Q: What does r²SCAN+rVV10 give for the reaction O-H* + O-Si(nPr)(OMe)2* → (O)2Si(nPr)(OMe)* + MeOH (later ligand exchange; following O-H* + Si(nPr)(OMe)3 → O-Si(nPr)(OMe)2* + MeOH; the grafted Si is bonded to one O of the surface) on amorphous SiO2 with 4.1 OH per nm² (1.45 nm² cell) (remark: one patch of a glass that a learned potential made; the saddle covers only part of the step)?
A: The Bader partial charge of the reacting silicon atom at the transition state is 3.22 e.